Compound, Space group, Case, Theory, Remark, Formation energy with Fermi level at valence band top (charge 0) [eV], Formation energy with Fermi level at valence band top (charge -1) [eV]
beta-trisilicon tetranitride, No. 176, "Ga_Si, in the growth that favours it most", r²SCAN with HSE06 band edges, further charges may be stable, 2.37, 3.26